formula & symmetry & theory & electronic density of states N(E$_F$) with SO coupling [per eV per atom] \\
\hline
SrYAuSe$_3$ & C2/m, #12 & r2SCAN+rVV10 & 0.002 \\